Computed values

* K3Na4RbS4 (space group I4mm, No. 107): AM05 CBM effective mass 0.30 mₑ